monoclinic In3 La2 Ni2 (C2/m, no. 12)
functional: r²SCAN
shortest Ni–In distance: 2.65 Å
shortest La–Ni distance: 3.05 Å

tetragonal Cu1 O1 S1 Sc1 (P4/nmm, no. 129)
functional: r²SCAN
shortest Sc–O distance: 2.08 Å
shortest Cu–S distance: 2.39 Å

Ti8Ta (I4/mmm)
functional: r²SCAN
smallest titanium–titanium separation d<sub>min</sub>: 2.90 Å
shortest Ti–Ta distance: 2.91 Å

rhombohedral Cl6 Li2 Na1 Pu1 (R3, no. 146)
functional: r²SCAN
shortest Li–Cl distance: 2.50 Å
shortest Pu–Cl distance: 2.73 Å
shortest Na–Cl distance: 2.76 Å

Y3Pd2Zn3 (P-62m)
functional: r²SCAN
shortest Pd–Zn distance: 2.82 Å
shortest Y–Pd distance: 2.89 Å

Ag2AlCr2S6 (C2/m)
functional: r²SCAN
shortest Cr–S distance: 2.33 Å
shortest Ag–S distance: 2.36 Å
shortest Al–S distance: 2.37 Å

hexagonal Ag3 Ba2 Sn6 (P-62m, no. 189)
functional: r²SCAN
shortest Ag–Sn distance: 2.78 Å
shortest Ba–Sn distance: 3.57 Å

Ca3Rh4Ge4 (Immm)
functional: r²SCAN
shortest Rh–Ge distance: 2.39 Å
shortest Ca–Rh distance: 3.14 Å
shortest Ca–Ge distance: 3.18 Å

CuBr (P63/mmc)
functional: r²SCAN
shortest Cu–Br distance: 2.37 Å

orthorhombic Al1 Pd5 Pt2 (Pbam, no. 55)
functional: r²SCAN
shortest Pd–Al distance: 2.68 Å
shortest Pd–Pt distance: 2.70 Å

monoclinic Be1 N3 Pa1 Sr1 (P2<sub>1</sub>/m, no. 11)
functional: r²SCAN
shortest Be–N distance: 1.66 Å
shortest Pa–N distance: 2.26 Å
shortest Sr–N distance: 2.68 Å

Ca2RhSn2 (C2/m)
functional: r²SCAN
shortest Rh–Sn distance: 2.62 Å
shortest Ca–Rh distance: 3.17 Å
shortest Ca–Sn distance: 3.22 Å

tetragonal La2 Se4 Yb1 (I-42d, no. 122)
functional: r2SCAN+rVV10
shortest Yb–Se distance: 2.96 Å
shortest La–Se distance: 3.00 Å

Mg2FeCo3 (R-3m)
functional: r²SCAN
smallest cobalt–cobalt separation d<sub>min</sub>: 2.43 Å
shortest Fe–Co distance: 2.43 Å
shortest Mg–Co distance: 2.84 Å

MgZr3Co2 (P4/mmm)
functional: r²SCAN
shortest Zr–Co distance: 2.77 Å
shortest Mg–Zr distance: 3.14 Å

tetragonal Eu1 Rb1 Sb1 (P4/nmm, no. 129)
functional: r2SCAN+rVV10
shortest Eu–Sb distance: 3.25 Å
shortest Rb–Sb distance: 3.66 Å

trigonal Ce1 Cl6 Cs1 Na1 (P-31c, no. 163)
functional: r2SCAN+rVV10
shortest Ce–Cl distance: 2.63 Å
shortest Na–Cl distance: 2.77 Å
shortest Cs–Cl distance: 3.43 Å

Cs2MnInCl6 (R-3m)
functional: r2SCAN+U+rVV10
shortest Mn–Cl distance: 2.40 Å
shortest In–Cl distance: 2.55 Å
shortest Cs–Cl distance: 3.53 Å

rhombohedral Na4 Np1 Te8 Y3 (R-3m, no. 166)
functional: r2SCAN+rVV10
shortest Y–Te distance: 3.09 Å
shortest Np–Te distance: 3.14 Å
shortest Na–Te distance: 3.18 Å

rhombohedral I6 In2 Pu1 Tl1 (R3, no. 146)
functional: r2SCAN+U
shortest Pu–I distance: 3.10 Å
shortest In–I distance: 3.45 Å
shortest Tl–I distance: 3.46 Å

Pt4Ge3Si (Pm)
functional: r²SCAN
shortest Pt–Si distance: 2.39 Å
shortest Pt–Ge distance: 2.48 Å

Ta2Tc (I4/mmm)
functional: r²SCAN
shortest Ta–Tc distance: 2.74 Å

monoclinic Ga2 In1 Pd8 (C2/m, no. 12)
functional: r²SCAN
shortest Pd–Ga distance: 2.48 Å
shortest Pd–In distance: 2.66 Å

hexagonal Nb1 Pd1 Sn1 (P6<sub>3</sub>/mmc, no. 194)
functional: r²SCAN
shortest Pd–Sn distance: 2.65 Å
smallest niobium–niobium separation d<sub>min</sub>: 2.93 Å